Within r2SCAN with half a core hole, an O atom (neighbours Ga at 1.84 Å (which has 5 O), Ga at 1.85 Å (4 O), In at 2.07 Å (6 O)) in non-crystalline In–Ga–Zn oxide with [In]:[Ga]:[Zn] = 2:3:1 (quenched, defect-free, sample ID 6, 1 eV broadening applied, energy calibrant: measured ZnO peak) (remark: such values missed their lab check; a learned potential made the glass) is found to have an onset of the O K-edge absorption (where the cross-section reaches 0.25 Mb) of 532.43 eV, a centroid of the O K-edge absorption (over 528 to 548 eV) of 539.16 eV, a peak energy of the O K-edge absorption (1st of 2 peaks) of 538.5 eV and a peak energy of the O K-edge absorption (2nd of 2 peaks) of 541.5 eV.
Within LAK with a full core hole on r2SCAN geometries, an O atom (neighbours Ga at 1.86 Å (which has 5 O), Zn at 1.89 Å (5 O), Zn at 1.90 Å (4 O); 3.94 Å from the defect) at an O vacancy (charge +2; the missing O was bonded to 3 In and 1 Zn; nearest metals Zn at 2.0 Å, In at 2.2 Å, In at 2.6 Å, Zn at 2.8 Å and In at 3.2 Å) in amorphous In-Ga-Zn oxide (In:Ga:Zn = 2:1:2) (1 eV broadening, energy scale calibrated to ZnO's measured peak) (remark: such values missed their lab check; a learned potential made the glass) is found to have an onset of the O K-edge absorption (where the cross-section reaches 0.25 Mb) of 532.11 eV, a centroid of the O K-edge absorption (over 528 to 548 eV) of 538.97 eV, a peak energy of the O K-edge absorption (1st of 6 peaks) of 534.4 eV, a peak energy of the O K-edge absorption (2nd of 6 peaks) of 536.3 eV, a peak energy of the O K-edge absorption (3rd of 6 peaks) of 538.9 eV and a peak energy of the O K-edge absorption (4th of 6 peaks) of 541.4 eV.
Within r2SCAN with half a core hole, an O atom (of a hydroxyl; neighbours Ga at 1.86 Å (which has 4 O), In at 2.19 Å (6 O); H at 0.995 Å; 1.0 Å from the defect) at interstitial H (charge +1; as a hydroxyl; nearest metals Ga at 2.5 Å, In at 2.7 Å, Zn at 2.8 Å, Ga at 3.1 Å and In at 3.1 Å) in non-crystalline In–Ga–Zn oxide with [In]:[Ga]:[Zn] = 3:2:1 (1 eV smearing, energy calibration from the experimental ZnO peak position) (remark: such values missed their lab check; a learned potential made the glass; includes a lasting rearrangement of the glass) is found to have an onset of the O K-edge absorption (where the cross-section reaches 0.25 Mb) of 533.85 eV, a centroid of the O K-edge absorption (over 528 to 548 eV) of 540.10 eV, a peak energy of the O K-edge absorption (1st of 3 peaks) of 535.9 eV, a peak energy of the O K-edge absorption (2nd of 3 peaks) of 538.9 eV and a peak energy of the O K-edge absorption (3rd of 3 peaks) of 541.2 eV.
An O atom (neighbours Zn at 1.96 Å (which has 5 O), In at 2.07 Å (5 O), In at 2.25 Å (6 O), In at 2.30 Å (6 O)) in amorphous In-Zn oxide (In:Zn = 2:1) (defect-free, quenched sample 5, 1 eV broadening, energy scale calibrated to ZnO's measured peak) was studied in LAK with a full core hole on r2SCAN geometries (remark: such values missed their lab check; a learned potential made the glass), where its onset of the O K-edge absorption (where the cross-section reaches 0.25 Mb) equals 531.68 eV, its centroid of the O K-edge absorption (over 528 to 548 eV) equals 538.40 eV, its peak energy of the O K-edge absorption (1st of 4 peaks) equals 534.5 eV, its peak energy of the O K-edge absorption (2nd of 4 peaks) equals 538.8 eV, its peak energy of the O K-edge absorption (3rd of 4 peaks) equals 543.2 eV and its peak energy of the O K-edge absorption (4th of 4 peaks) equals 545.7 eV.
An O atom (neighbours Ga at 2.05 Å (which has 5 O), In at 2.16 Å (5 O), In at 2.21 Å (4 O), In at 2.23 Å (5 O); 2.44 Å from the defect) at an O vacancy (charge 0; the missing O was bonded to 2 In and 1 Ga; nearest metals In at 2.4 Å, In at 2.5 Å, Ga at 3.1 Å, Ga at 3.4 Å and In at 3.5 Å) in InGaZnO₄ in a low-density amorphous state at 5.24 g/cm³ (1 eV smearing, energy calibration from the experimental ZnO peak position) was studied in r2SCAN with a full core hole (remark: such values missed their lab check; a learned potential made the glass), where its onset of the O K-edge absorption (where the cross-section reaches 0.25 Mb) equals 531.87 eV, its centroid of the O K-edge absorption (over 528 to 548 eV) equals 538.27 eV, its peak energy of the O K-edge absorption (1st of 4 peaks) equals 533.7 eV, its peak energy of the O K-edge absorption (2nd of 4 peaks) equals 537.0 eV, its peak energy of the O K-edge absorption (3rd of 4 peaks) equals 542.2 eV and its peak energy of the O K-edge absorption (4th of 4 peaks) equals 546.4 eV.
An O atom (neighbours Ga at 1.82 Å (which has 4 O), Ga at 1.85 Å (4 O), Zn at 1.97 Å (4 O)) in non-crystalline In–Ga–Zn oxide with [In]:[Ga]:[Zn] = 1:2:1 (quenched, defect-free, sample ID 5, 1 eV broadening applied, energy calibrant: measured ZnO peak) was studied in LAK with a full core hole on r2SCAN geometries (remark: such values missed their lab check; a learned potential made the glass), where its onset of the O K-edge absorption (where the cross-section reaches 0.25 Mb) equals 532.23 eV, its centroid of the O K-edge absorption (over 528 to 548 eV) equals 539.01 eV, its peak energy of the O K-edge absorption (1st of 3 peaks) equals 534.7 eV, its peak energy of the O K-edge absorption (2nd of 3 peaks) equals 537.4 eV and its peak energy of the O K-edge absorption (3rd of 3 peaks) equals 547.4 eV.
Within r2SCAN with a full core hole, an O atom (neighbours Ga at 1.80 Å (which has 4 O), Ga at 1.87 Å (4 O), Ga at 2.07 Å (5 O)) in amorphous gallium zinc oxide with an atomic Ga:Zn ratio of 2:1 (no defects, quench no. 5, restructured to lower energy, spectral broadening 1 eV, energy calibration based on the experimental peak position of ZnO) (remark: such values missed their lab check; a learned potential made the glass) is found to have an onset of the O K-edge absorption (where the cross-section reaches 0.25 Mb) of 532.34 eV, a centroid of the O K-edge absorption (over 528 to 548 eV) of 538.74 eV, a peak energy of the O K-edge absorption (1st of 3 peaks) of 534.1 eV, a peak energy of the O K-edge absorption (2nd of 3 peaks) of 536.4 eV and a peak energy of the O K-edge absorption (3rd of 3 peaks) of 539.0 eV.
Within r2SCAN with a full core hole, an O atom (neighbours Ga at 1.90 Å (which has 4 O), Ga at 1.95 Å (5 O), Ga at 2.01 Å (5 O), Zn at 2.03 Å (5 O)) in amorphous gallium zinc oxide with an atomic Ga:Zn ratio of 5:1 (quenched, defect-free, sample ID 1, 1 eV broadening applied, energy calibrant: measured ZnO peak) (remark: such values missed their lab check; a learned potential made the glass) is found to have an onset of the O K-edge absorption (where the cross-section reaches 0.25 Mb) of 533.42 eV, a centroid of the O K-edge absorption (over 528 to 548 eV) of 539.04 eV, a peak energy of the O K-edge absorption (1st of 3 peaks) of 535.1 eV, a peak energy of the O K-edge absorption (2nd of 3 peaks) of 537.5 eV and a peak energy of the O K-edge absorption (3rd of 3 peaks) of 540.8 eV.
Within r2SCAN with a full core hole, an O atom (neighbours Ga at 1.86 Å (which has 4 O), Ga at 1.87 Å (4 O), Zn at 1.96 Å (4 O)) in amorphous gallium zinc oxide with an atomic Ga:Zn ratio of 1:1 (quenched, defect-free, sample ID 1, 1 eV broadening applied, energy calibrant: measured ZnO peak) (remark: such values missed their lab check; a learned potential made the glass) is found to have an onset of the O K-edge absorption (where the cross-section reaches 0.25 Mb) of 532.59 eV, a centroid of the O K-edge absorption (over 528 to 548 eV) of 538.54 eV, a peak energy of the O K-edge absorption (1st of 2 peaks) of 534.5 eV and a peak energy of the O K-edge absorption (2nd of 2 peaks) of 538.1 eV.
An O atom (neighbours In at 2.10 Å (which has 5 O), In at 2.13 Å (6 O), Zn at 2.14 Å (5 O), In at 2.18 Å (5 O)) in amorphous In-Zn oxide (In:Zn = 5:1) (defect-free, quenched sample 7, 1 eV broadening, energy scale calibrated to ZnO's measured peak) was studied in r2SCAN with half a core hole (remark: such values missed their lab check; a learned potential made the glass), where its onset of the O K-edge absorption (where the cross-section reaches 0.25 Mb) equals 531.38 eV, its centroid of the O K-edge absorption (over 528 to 548 eV) equals 538.83 eV, its peak energy of the O K-edge absorption (1st of 4 peaks) equals 532.9 eV, its peak energy of the O K-edge absorption (2nd of 4 peaks) equals 536.3 eV, its peak energy of the O K-edge absorption (3rd of 4 peaks) equals 539.6 eV and its peak energy of the O K-edge absorption (4th of 4 peaks) equals 546.6 eV.
Within r2SCAN with half a core hole, an O atom (neighbours Ga at 1.82 Å (which has 4 O), Zn at 2.04 Å (4 O), In at 2.07 Å (5 O)) in non-crystalline In–Ga–Zn oxide with [In]:[Ga]:[Zn] = 1:3:2 (quenched, defect-free, sample ID 7, 1 eV broadening applied, energy calibrant: measured ZnO peak) (remark: such values missed their lab check; a learned potential made the glass) is found to have an onset of the O K-edge absorption (where the cross-section reaches 0.25 Mb) of 531.57 eV, a centroid of the O K-edge absorption (over 528 to 548 eV) of 538.91 eV, a peak energy of the O K-edge absorption (1st of 4 peaks) of 534.0 eV, a peak energy of the O K-edge absorption (2nd of 4 peaks) of 537.1 eV, a peak energy of the O K-edge absorption (3rd of 4 peaks) of 539.5 eV and a peak energy of the O K-edge absorption (4th of 4 peaks) of 546.1 eV.
Within r2SCAN with a full core hole, an O atom (neighbours Ga at 1.83 Å (which has 4 O), Ga at 1.87 Å (4 O), Ga at 1.89 Å (4 O)) in amorphous indium gallium oxide with an atomic In:Ga ratio of 1:5 (quenched, defect-free, sample ID 4, 1 eV broadening applied, energy calibrant: measured ZnO peak) (remark: such values missed their lab check; a learned potential made the glass) is found to have an onset of the O K-edge absorption (where the cross-section reaches 0.25 Mb) of 533.15 eV, a centroid of the O K-edge absorption (over 528 to 548 eV) of 539.03 eV, a peak energy of the O K-edge absorption (1st of 4 peaks) of 535.2 eV, a peak energy of the O K-edge absorption (2nd of 4 peaks) of 538.6 eV, a peak energy of the O K-edge absorption (3rd of 4 peaks) of 543.6 eV and a peak energy of the O K-edge absorption (4th of 4 peaks) of 545.9 eV.
Within LAK with a full core hole on r2SCAN geometries, an O atom (neighbours Ga at 1.86 Å (which has 4 O), Zn at 2.02 Å (4 O), Zn at 2.11 Å (4 O), Zn at 2.14 Å (4 O)) in amorphous gallium zinc oxide with an atomic Ga:Zn ratio of 1:5 (quenched, defect-free, sample ID 6, 1 eV broadening applied, energy calibrant: measured ZnO peak) (remark: such values missed their lab check; a learned potential made the glass) is found to have an onset of the O K-edge absorption (where the cross-section reaches 0.25 Mb) of 532.41 eV, a centroid of the O K-edge absorption (over 528 to 548 eV) of 538.27 eV, a peak energy of the O K-edge absorption (1st of 2 peaks) of 534.7 eV and a peak energy of the O K-edge absorption (2nd of 2 peaks) of 545.2 eV.
Within LAK with a full core hole on r2SCAN geometries, an O atom (of a hydroxyl; neighbours Ga at 1.93 Å (which has 4 O), Zn at 2.06 Å (4 O), In at 2.31 Å (6 O); H at 0.982 Å; 0.98 Å from the defect) at interstitial H (charge +1; as a hydroxyl; nearest metals Ga at 2.4 Å, Zn at 2.5 Å, Ga at 2.7 Å, Zn at 2.8 Å and In at 2.9 Å) in non-crystalline In–Ga–Zn oxide with [In]:[Ga]:[Zn] = 1:1:2 (1 eV smearing, energy calibration from the experimental ZnO peak position) (remark: such values missed their lab check; a learned potential made the glass) is found to have an onset of the O K-edge absorption (where the cross-section reaches 0.25 Mb) of 534.25 eV, a centroid of the O K-edge absorption (over 528 to 548 eV) of 539.49 eV, a peak energy of the O K-edge absorption (1st of 2 peaks) of 536.5 eV and a peak energy of the O K-edge absorption (2nd of 2 peaks) of 539.2 eV.
An O atom (of a hydroxyl; neighbours In at 2.11 Å (which has 6 O), In at 2.20 Å (6 O), In at 2.33 Å (6 O); H at 0.974 Å; 0.97 Å from the defect) at interstitial H (charge +1; as a hydroxyl; nearest metals In at 2.5 Å, In at 2.6 Å, In at 2.6 Å, In at 3.0 Å and In at 3.4 Å) in non-crystalline In₂O₃ (1 eV smearing, energy calibration from the experimental ZnO peak position) was studied in r2SCAN with a full core hole (remark: such values missed their lab check; a learned potential made the glass), where its onset of the O K-edge absorption (where the cross-section reaches 0.25 Mb) equals 534.00 eV, its centroid of the O K-edge absorption (over 528 to 548 eV) equals 539.21 eV, its peak energy of the O K-edge absorption (1st of 2 peaks) equals 536.3 eV and its peak energy of the O K-edge absorption (2nd of 2 peaks) equals 541.8 eV.
An O atom (neighbours Ga at 1.82 Å (which has 4 O), Ga at 2.07 Å (6 O), In at 2.12 Å (6 O)) in amorphous indium gallium oxide with an atomic In:Ga ratio of 1:2 (quenched, defect-free, sample ID 2, 1 eV broadening applied, energy calibrant: measured ZnO peak) was studied in r2SCAN with a full core hole (remark: such values missed their lab check; a learned potential made the glass), where its onset of the O K-edge absorption (where the cross-section reaches 0.25 Mb) equals 531.93 eV, its centroid of the O K-edge absorption (over 528 to 548 eV) equals 538.48 eV, its peak energy of the O K-edge absorption (1st of 3 peaks) equals 533.4 eV, its peak energy of the O K-edge absorption (2nd of 3 peaks) equals 535.6 eV and its peak energy of the O K-edge absorption (3rd of 3 peaks) equals 540.2 eV.
An O atom (neighbours Zn at 1.95 Å (which has 4 O), Zn at 1.96 Å (4 O), Zn at 1.96 Å (4 O), Zn at 1.99 Å (4 O)) in amorphous indium zinc oxide with an atomic In:Zn ratio of 1:5 (no defects, quench no. 1, restructured to lower energy, spectral broadening 1 eV, energy calibration based on the experimental peak position of ZnO) was studied in r2SCAN with half a core hole (remark: such values missed their lab check; a learned potential made the glass), where its onset of the O K-edge absorption (where the cross-section reaches 0.25 Mb) equals 532.44 eV, its centroid of the O K-edge absorption (over 528 to 548 eV) equals 538.83 eV, its peak energy of the O K-edge absorption (1st of 2 peaks) equals 537.9 eV and its peak energy of the O K-edge absorption (2nd of 2 peaks) equals 543.5 eV.
Within r2SCAN with half a core hole, an O atom (neighbours Ga at 1.82 Å (which has 4 O), Zn at 1.99 Å (4 O), Zn at 2.04 Å (5 O), Zn at 2.23 Å (5 O)) in amorphous In-Ga-Zn oxide (In:Ga:Zn = 2:1:3) (defect-free, quenched sample 5, 1 eV broadening, energy scale calibrated to ZnO's measured peak) (remark: such values missed their lab check; a learned potential made the glass) is found to have an onset of the O K-edge absorption (where the cross-section reaches 0.25 Mb) of 532.54 eV, a centroid of the O K-edge absorption (over 528 to 548 eV) of 538.76 eV, a peak energy of the O K-edge absorption (1st of 3 peaks) of 535.0 eV, a peak energy of the O K-edge absorption (2nd of 3 peaks) of 536.9 eV and a peak energy of the O K-edge absorption (3rd of 3 peaks) of 545.0 eV.
Within r2SCAN with a full core hole, an O atom (neighbours In at 2.12 Å (which has 6 O), In at 2.24 Å (6 O), In at 2.24 Å (6 O), Zn at 2.48 Å (5 O)) in non-crystalline In–Ga–Zn oxide with [In]:[Ga]:[Zn] = 5:1:3 (quenched, defect-free, sample ID 6, 1 eV broadening applied, energy calibrant: measured ZnO peak) (remark: such values missed their lab check; a learned potential made the glass) is found to have an onset of the O K-edge absorption (where the cross-section reaches 0.25 Mb) of 531.22 eV, a centroid of the O K-edge absorption (over 528 to 548 eV) of 537.90 eV, a peak energy of the O K-edge absorption (1st of 4 peaks) of 532.9 eV, a peak energy of the O K-edge absorption (2nd of 4 peaks) of 537.0 eV, a peak energy of the O K-edge absorption (3rd of 4 peaks) of 538.9 eV and a peak energy of the O K-edge absorption (4th of 4 peaks) of 544.0 eV.
Within r2SCAN with a full core hole, an O atom (neighbours Zn at 2.00 Å (which has 4 O), Zn at 2.02 Å (4 O), In at 2.20 Å (6 O), In at 2.50 Å (5 O)) in non-crystalline In–Ga–Zn oxide with [In]:[Ga]:[Zn] = 5:1:6 (quenched, defect-free, sample ID 6, 1 eV broadening applied, energy calibrant: measured ZnO peak) (remark: such values missed their lab check; a learned potential made the glass) is found to have an onset of the O K-edge absorption (where the cross-section reaches 0.25 Mb) of 531.57 eV, a centroid of the O K-edge absorption (over 528 to 548 eV) of 537.99 eV, a peak energy of the O K-edge absorption (1st of 3 peaks) of 534.5 eV, a peak energy of the O K-edge absorption (2nd of 3 peaks) of 536.8 eV and a peak energy of the O K-edge absorption (3rd of 3 peaks) of 545.4 eV.
An O atom (of a hydroxyl; neighbours Ga at 2.00 Å (which has 6 O), In at 2.14 Å (6 O); H at 0.979 Å; 0.98 Å from the defect) at interstitial H (charge +1; as a hydroxyl; nearest metals Ga at 2.5 Å, In at 2.5 Å, Ga at 2.7 Å, In at 2.7 Å and Ga at 3.0 Å) in amorphous In-Ga oxide (In:Ga = 3:1) (1 eV broadening, energy scale calibrated to ZnO's measured peak) was studied in LAK with a full core hole on r2SCAN geometries (remark: such values missed their lab check; a learned potential made the glass; includes a lasting rearrangement of the glass), where its onset of the O K-edge absorption (where the cross-section reaches 0.25 Mb) equals 533.15 eV, its centroid of the O K-edge absorption (over 528 to 548 eV) equals 539.23 eV, its peak energy of the O K-edge absorption (1st of 2 peaks) equals 537.6 eV and its peak energy of the O K-edge absorption (2nd of 2 peaks) equals 540.3 eV.
Within r2SCAN with half a core hole, an O atom (neighbours In at 2.05 Å (which has 4 O), In at 2.07 Å (5 O), In at 2.12 Å (5 O); 2.22 Å from the defect) at an O vacancy (charge +2; the missing O was bonded to 2 In and 2 Ga; nearest metals In at 2.2 Å, In at 2.5 Å, Ga at 2.5 Å, Ga at 2.6 Å and In at 3.0 Å) in non-crystalline In–Ga–Zn oxide with [In]:[Ga]:[Zn] = 2:1:1 (1 eV smearing, energy calibration from the experimental ZnO peak position) (remark: such values missed their lab check; a learned potential made the glass; includes a lasting rearrangement of the glass) is found to have an onset of the O K-edge absorption (where the cross-section reaches 0.25 Mb) of 531.34 eV, a centroid of the O K-edge absorption (over 528 to 548 eV) of 538.50 eV, a peak energy of the O K-edge absorption (1st of 3 peaks) of 533.0 eV, a peak energy of the O K-edge absorption (2nd of 3 peaks) of 538.4 eV and a peak energy of the O K-edge absorption (3rd of 3 peaks) of 546.1 eV.
Within LAK with a full core hole on r2SCAN geometries, an O atom (neighbours Ga at 1.83 Å (which has 4 O), In at 2.10 Å (5 O), In at 2.19 Å (6 O)) in amorphous In-Ga-Zn oxide (In:Ga:Zn = 10:1:1) (defect-free, quenched sample 7, 1 eV broadening, energy scale calibrated to ZnO's measured peak) (remark: such values missed their lab check; a learned potential made the glass) is found to have an onset of the O K-edge absorption (where the cross-section reaches 0.25 Mb) of 531.76 eV, a centroid of the O K-edge absorption (over 528 to 548 eV) of 537.94 eV, a peak energy of the O K-edge absorption (1st of 2 peaks) of 534.7 eV and a peak energy of the O K-edge absorption (2nd of 2 peaks) of 537.6 eV.
Within r2SCAN with half a core hole, an O atom (neighbours Ga at 1.91 Å (which has 4 O), Zn at 1.98 Å (4 O), In at 2.12 Å (6 O), In at 2.24 Å (5 O)) in amorphous In-Ga-Zn oxide (In:Ga:Zn = 1:4:1) (defect-free, quenched sample 7, 1 eV broadening, energy scale calibrated to ZnO's measured peak) (remark: such values missed their lab check; a learned potential made the glass) is found to have an onset of the O K-edge absorption (where the cross-section reaches 0.25 Mb) of 532.58 eV, a centroid of the O K-edge absorption (over 528 to 548 eV) of 538.92 eV, a peak energy of the O K-edge absorption (1st of 3 peaks) of 534.1 eV, a peak energy of the O K-edge absorption (2nd of 3 peaks) of 535.4 eV and a peak energy of the O K-edge absorption (3rd of 3 peaks) of 538.1 eV.